With HSE, we obtain for Sn on Y's site in orthorhombic YF3 [Pnma] a dNN(Sn–F) at q = +1 of 2.03 Å, a Sn displacement from the ideal lattice site, charge state +1 of 0.04 Å, a dNN(Sn–F) at q = -1 of 2.41 Å, a Sn displacement from the ideal lattice site, charge state -1 of 0.09 Å, a dNN(Sn–F) at q = -2 of 2.39 Å and a Sn displacement from the ideal lattice site, charge state -2 of 0.38 Å.